DFT results

Compound & Space group & Case & Theory & Remark & Result & experimental value \\
\hline
tetragonal FeTe & P4/nmm & two-dimensional (2D) nanosheet, 2-layer-thick film & optB88-vdW & - & magnetic moment 1.06 μB/atom & - \\
ordered PbS$_{0.5}$Se$_{0.5}$ & R$\bar{3}$m & neutral Se interstitial, vs. pure elements, 28 atoms/cell & r²SCAN & doubtful: it includes the strain energy of another functional's geometry & formation energy 1.41 eV & - \\
Bi3Sb2AsSe3Te6 & - & sheet & rVV10 & doubtful: it includes the strain energy of another functional's geometry & formation energy -0.07 eV/atom & - \\
Cu$_{3}$Ba$_{2}$LuO$_{6}$ & P4/mmm & neutral Cu vacancy defect (4-fold site), periodic cell with 48 atoms & r²SCAN & - & density of states within about 0.4 eV of the Fermi level 0.417 states/eV per atom & - \\
ferroelectric orthorhombic ZrO$_{2}$ & - & (010) face, film 10.2 angstroms in thickness & DFT-LDA & - & electron affinity 4.04 eV & ZrO2 (phase not stated): electron affinity 2.4 eV \\
ordered Sc$_{0.6}$In$_{0.4}$N & C2/m & Sn-on-Sc substitution (site 1 of 2), 1/9 substitution & GGA-PBE & - & lattice constant a 10.79 Å; lattice constant b 3.268 Å; lattice constant c 8.000 Å; mean distance from the doped site to its 6 nearest neighbours 2.270 Å; change in volume per atom 0.968 % & - \\
ordered Sc$_{0.5}$In$_{0.5}$N & P$\bar{1}$ & neutral Sc vacancy defect (site 2 of 2), periodic cell with 24 atoms & HSE & - & computed widest gap near the Fermi level 1.566 eV; computed gap between filled and empty levels 0.000 eV; net spin moment of the cell 2.999 μB; largest spin moment on one atom 0.350 μB & - \\
InAl3 & - & (0001) film, about 8 Å thick, with Cd for the outermost In & GGA-PBE & - & mean distance to the nearest neighbour 2.915 Å; height between the outermost atoms 5.315 Å; distance from a replaced site to the nearest atom of the rest of the film 2.976 Å & - \\